wurtzite GaN in P63mc, Fe on Ga's site next to interstitial N, net spin 3 μB at charge +1 and 4 μB at charge 0, in a metastable form at charge +1 by HISS (remark: may be a broken-symmetry spin state; such values missed their lab check) → emission width at 0 K (hole capture at charge 0) 0.47 eV